AM05 run on AlSiO3 (#162), -1% uniaxial strain along [1-100] finished: calculated VBM–CBM gap = 5.24 eV
DFT-HSE06 run on V4C2InSn (P-6m2), on the lattice of V4C2SnGe finished: calculated VBM–CBM gap = 0.00 eV